At the r2SCAN+rVV10 with HSE06 band edges level, a TeO2(110) (P41212)/Ag3PSe4(010) (Pmn21) heterostructure shows a band offset VBM(TeO2) − VBM(Ag3PSe4) of -1.11 eV and a band offset CBM(TeO2) − CBM(Ag3PSe4) of 1.69 eV.